Computed values

Sn2InPd (space group P-3m1) was studied in TPSS, where its mean atomic volume equals 24.2 Å^3/atom.
Within PBE+D3(BJ), ZrSiTe (space group P4/nmm) (uniaxially strained by -3% along [110]) is found to have an avg. transverse strain εT of 1.027 %.
Within DFT-r2SCAN, NiCoSi2 (space group Pmm2) (+4.5% shear deformation between [001] and [010]) is found to have a N(E) within ~0.2 eV of EF of 0.247 states/eV per atom, an average Fermi velocity of 5.133 10⁵ m/s, a spin polarization P close to the Fermi level of -30.46 % and a largest single-site spin moment (m_max) of 0.554 μ_B.
Within PET-OMat-S (machine-learned potential), Co3Hf (space group R-3m) (remark: without LO-TO splitting) is found to have a highest Γ-point phonon frequency of 234 cm^-1.